[RPBE//rev-vdW-DF2] the reaction Mo((CH3)3CN)2Cl2(g) + 1/2 Si2H6(g) → Mo(s) + 2 CH3C(CH2)CH3(g) + SiCl2(g) + 5/2 H2(g) + N2(g) (remark: this method missed its lab check, putting depositions too far uphill): reaction energy from total electronic energies = 1.98 eV, ΔG at 200 °C with each gas at 1 bar = -1.94 eV, ΔG at 300 °C with each gas at 1 bar = -2.65 eV, ΔG at 400 °C with each gas at 1 bar = -3.36 eV
[optB88-vdW//rev-vdW-DF2] the reaction Ti(C6H6)2(g) + 2 SiH3CH3(g) → TiSi2(s) + C6H6(g) + 4 C2H2(g) + 5 H2(g) (remark: this method missed its lab check, putting depositions too far uphill): reaction energy from total electronic energies = 9.31 eV, ΔG at 200 °C with each gas at 1 bar = 4.02 eV, ΔG at 300 °C with each gas at 1 bar = 3.08 eV, ΔG at 400 °C with each gas at 1 bar = 2.12 eV
[rev-vdW-DF2] reaction Ir(C2H4)2Cp(g) + 9/16 N2H4(g) → Ir(s) + 7/8 CpH(g) + 7/4 C2H4(g) + 9/8 HCN(g) + 15/16 H2(g) (remark: this method missed its lab check, putting depositions too far uphill): reaction energy from total electronic energies = 1.12 eV, ΔG at 200 °C with each gas at 1 bar = -1.54 eV, ΔG at 300 °C with each gas at 1 bar = -2.02 eV, ΔG at 400 °C with each gas at 1 bar = -2.49 eV